formula	system	theory	²⁷Al nuclear quadrupole coupling constant (NQCC) [MHz]	spin density integrated over the atom's Voronoi cell [electrons]
corundum (Al2O3)	Y–Cl defect pair (Y_Al–Cl_O), charge +2, spin 1/2, about C1 symmetry, nucleus: Al with 5 O at 1.78 to 2.02 Å, 2.37 Å from the atom with the most spin	PBEsol on HSE06 geometries	-7.95	-0.001
AlN	H–Ti defect pair (H_i–Ti_Al), charge -2, spin 1, about Cs symmetry, nucleus: Al with 4 N at 1.83 to 1.91 Å, 3.23 Å from the atom with the most spin, mean of 2 alike	DD-PBE0 on HSE06 geometries	-5.28	0.005